DFT results

LiBH3 [P21/c], (011) surface | r2SCAN+rVV10 | ionization potential: 6.43 eV
AlBa2H7 [#15] | r2SCAN+rVV10 | magnetic moment: 0.00 μB/atom
SrCuBi [P63/mmc] | r2SCAN meta-GGA | shear modulus: 32 GPa | Young's modulus: 78 GPa
Be4RuTa [#216] | the RPA on formation and cohesion (on r2SCAN's orbitals) | cohesive energy by the RPA: 4.99 eV per atom | formation energy by the RPA: -0.423 eV per atom
Ti3Tc2Sn [P4/mmm] | r2SCAN meta-GGA | shear modulus: 78 GPa | Young's modulus: 203 GPa
C14 Co2Mg | r2SCAN meta-GGA | formation energy: 0.02 eV/atom
SnLa2Se [#166] | r2SCAN+rVV10 | bulk modulus: 56 GPa
BeMgSe2 [#122] | r2SCAN meta-GGA | magnetic moment: 0.00 μB/atom